compound & space group & case & functional & remark & result \\
\hline
TaAl8 & I4/mmm & - & HSE06 & - & electronic density of states near the Fermi level (within about 0.2 eV) 0.487 states/eV per atom \\
W3Au & Pm-3n & +0.8% uniaxial strain along [111] & AM05 & doubtful & electronic density of states near the Fermi level (within about 0.2 eV) 0.624 states/eV per atom \\
Mo2V2C3 & R3m & at 16 GPa & r2SCAN & - & electronic density of states near the Fermi level (within about 0.2 eV) 0.544 states/eV per atom \\
layered perovskite Sr2MoO4 & I4/mmm & - & HSE06 & - & electronic density of states near the Fermi level (within about 0.2 eV) 0.151 states/eV per atom \\
Zr2Ta3Cr & R-3m & - & r2SCAN & - & electronic density of states near the Fermi level (within about 0.2 eV) 1.388 states/eV per atom \\
RuO2 & P4_2/mnm & -3% biaxial strain in the (001) plane, other dimensions held & optB88-vdW & - & electronic density of states near the Fermi level (within about 0.2 eV) 0.539 states/eV per atom; strain energy 35.43 meV/atom; mean in-plane stress σ_∥ (positive = tensile) -18.90 GPa \\
MnCoNi6 & Pmm2 & +1.5% uniaxial strain along [001] & PBEsol & - & electronic density of states near the Fermi level (within about 0.2 eV) 1.188 states/eV per atom; near-E_F spin polarization -54.72 %; largest on-site spin moment 3.044 μB; strain energy 1.762 meV/atom; stress along the uniaxial loading direction (positive for tension) 3.769 GPa \\
LaO3 & Cmcm & - & r2SCAN & - & electronic density of states near the Fermi level (within about 0.2 eV) 0.201 states/eV per atom \\
Zr2PdLi3Al2 & P3m1 & - & PBEsol & - & electronic density of states near the Fermi level (within about 0.2 eV) 0.596 states/eV per atom \\
half-Heusler ErNiSb & F-43m & +2% biaxial strain in the (110) plane, other dimensions held & r2SCAN & - & electronic density of states near the Fermi level (within about 0.2 eV) 2.097 states/eV per atom; average v_F 0.179 10⁵ m/s; near-E_F spin polarization -98.87 %; largest on-site spin moment 2.936 μB; strain energy 11.72 meV/atom; mean in-plane stress σ_∥ (positive = tensile) 4.201 GPa \\
Ag2AuAl & P4/mmm & - & HSE12s & - & electronic density of states near the Fermi level (within about 0.2 eV) 0.267 states/eV per atom; average v_F 11.16 10⁵ m/s \\
MnNi6Sn & P4/mmm & - & rSCAN & - & electronic density of states near the Fermi level (within about 0.2 eV) 0.626 states/eV per atom; near-E_F spin polarization -35.63 %; largest on-site spin moment 3.641 μB \\
Zr2Co2Ni & Immm & +1.6% biaxial strain in the (001) plane, other dimensions held & r2SCAN & - & electronic density of states near the Fermi level (within about 0.2 eV) 1.127 states/eV per atom; strain energy 7.825 meV/atom; mean in-plane stress σ_∥ (positive = tensile) 5.228 GPa \\
MgHgPbSnTe4 & P2/m & - & PBEsol & - & electronic density of states near the Fermi level (within about 0.2 eV) 0.248 states/eV per atom \\
SrPd2SnP & I4mm & +2.4% biaxial strain in the (001) plane & vdW-DF3-opt1 & - & electronic density of states near the Fermi level (within about 0.2 eV) 0.424 states/eV per atom \\
BaCo2Ge & P6_3/mmc & at 3 GPa & r2SCAN & - & electronic density of states near the Fermi level (within about 0.2 eV) 0.323 states/eV per atom; near-E_F spin polarization -17.17 %; largest on-site spin moment 1.736 μB \\